DFT results

1. Pd2PtAuZn in Cmcm: HSE12s computed VBM–CBM gap 0.00 eV
2. monoclinic ordered In0.5Ga1.5Se2Te in Cm: DFT-HSE06 computed direct gap Eg,dir 1.532 eV
3. hexagonal MgCaGe in P-62m, uniaxially strained by +2.4% along [0001]: PET-OMat-S (machine-learned potential) cell volume per atom 23.7 Å³/atom
4. trigonal PdCoSrO6 in P-31m: DFT-PBEsol enthalpy of formation -1.14 eV per atom
5. tetragonal ordered InAs0.75Sb0.25 in P-4m2: MS1 cell volume per atom 30.3 Å³/atom
6. orthorhombic ordered YAl0.5In0.5N2 in Cmmm: DFT-r2SCAN mh* (harmonic average over directions) 0.507 m0
7. Pb2AlNbO6 in Fm-3m: WC CBM effective mass 0.55 m0
8. orthorhombic CTe2 (carbon ditelluride) in Ibam, initial structure: C2/c: DFT-HSE06 computed direct gap Eg,dir 0.743 eV
9. orthorhombic ordered Mg0.25Cd0.75S0.75Se0.25 in Fmmm: MACE-MPA-0 (machine-learned potential) bulk modulus K 67 GPa
10. monoclinic SnTa2ZrSe8 in P2/m, uniaxially strained by -2% along [010]: r2SCAN+rVV10 lattice constant a 8.931 Å, b lattice parameter 3.586 Å, unit cell dimension c 9.165 Å, ρ_calc 6.826 g cm⁻³, mean nearest-neighbor separation 2.605 Å, minimum first-shell coordination distance d_min of Zr 2.666 Å
11. Mn8Co10NiPd in I4/mmm, -2.4% biaxial strain in the (001) plane: DFT-PBEsol εzz (z normal to the (001) plane) 3.135 %
12. thortveitite-type scandium pyrogermanate, pressure: 12 GPa: r2SCAN50 computed direct gap Eg,dir 10.12 eV, median optical excitation energy 15.13 eV
13. monoclinic Ga2F3 in C2/m: DFT-PBEsol CBM effective mass 0.68 m0
14. orthorhombic BiAgPdBaSb in Pma2, pressure: 4.5 GPa: DFT-r2SCAN longest Pd–neighbour distance in the first coordination sphere 2.788 Å, volumetric change -5.977 %
15. cubic Cu5O8 in F-43m: DFT-r2SCAN (remark: doubtful) ρ_calc 5.438 g cm⁻³, mean nearest-neighbor separation 1.913 Å, lattice constant a 8.166 Å, first-shell ⟨d⟩ at the Cu site 1.945 Å
16. copper molybdate-III in P-1, (001) biaxial strain, ε = +1%: DFT-r2SCAN total magnetic moment per atom 0.17 Bohr magnetons per atom